Computed values

At the an estimate of Ce³⁺'s light (r2SCAN+U ΔSCF and a learned potential's force constants) level, rhombohedral La3YO6 (R-3) shows an estimated Stokes shift of Ce³⁺ of 0.35 eV and an estimated width of each of Ce³⁺'s two emission bands at 300 K of 254 meV.
According to DFT-r2SCAN, the (11-21) hexagonal GdNiZn surface (P-62m) has an adsorption energy of whole H2S in r2SCAN of -0.64 eV.